First-principles data

crystal & space group & case & method & result \\
\hline
ordered PbS$_{0.2}$Se$_{0.8}$ & I4/m, #87 & (110)-oriented surface, d$_{slab}$ = 13.6 Å & r2SCAN & nearest-neighbor distance averaged over all atoms 2.864 Å; slab thickness d between the centres of the outermost atoms 12.15 Å; shortest nearest-neighbor distance 2.768 Å \\
NaZrS$_2$ & R$\bar{3}$m, #166 & (11$\bar{2}$0)-oriented surface, d$_{slab}$ = 7.2 Å & LDA & density of electronic states g(E) within roughly 0.2 eV on either side of the Fermi level 0.385 states/eV per atom \\